Formula & Space group & Case & Method & Result \\
\hline
Ga3AlPAs3(010) surface & Cm & 9.9 Å film & r2SCAN & γ_surf 0.79 J/m² \\
Ba2SrHf2TiO9 & Cmmm & - & MACE-MPA-0 (machine-learned potential) & ΔE_f -3.43 eV atom⁻¹ \\